| compound | space group | theory | remark | min. optical phonon freq. at Γ (imag. as negative) [1/cm] |
|---|---|---|---|---|
| Ti2VSn | P4/mmm, No. 123 | PET-OMat-S (machine-learned potential) | - | 153.7 |
| La2Ta2O5Se2 | I4/mmm, No. 139 | DFT (PBEsol) | - | 42.96 |
| CaPd2NiGa4 | R-3m, No. 166 | r2SCAN meta-GGA | - | 60.29 |
| La5Zn4Al | P4/mmm, No. 123 | PET-OMat-S (machine-learned potential) | - | 39.82 |
| Cd3Hg2SeTe4 | Imm2, No. 44 | DFT (PBEsol) | - | 21.39 |
| W6Ni7 | R-3m, No. 166 | DFT (PBEsol) | - | 81.54 |
| Li2CaI4 | C2/m | DFT (PBEsol) | - | 32.88 |
| Co2PdNi2 | R-3m | EAM (force field) | - | 62.53 |
| SrFeO2Cl | C2/m | CHGNet 0.3.0 (machine-learned potential) | not the ground state | 60.55 |
| ordered NbW0.5Mo0.5 | F-43m, No. 216 | DFT (PBEsol) | - | 181.4 |
| SrRhZn | P4/nmm, No. 129 | PET-OMAD-S (machine-learned potential) | - | 85.07 |
| VCoNi2Si5 | Imm2, No. 44 | PET-OMat-S (machine-learned potential) | - | 107.3 |
| HfAuCuIn | F-43m, No. 216 | PET-OMAD-S (machine-learned potential) | - | 100.2 |
| Ba4SbTe2Cl | I4/mmm, No. 139 | DFT (PBEsol) | - | 32.37 |
| Co3Pt2Al | P4/mmm | DFT (PBEsol) | - | 81.54 |
| ordered AlP0.8Sb0.2 | I-4, No. 82 | DFT (PBEsol) | - | 111.6 |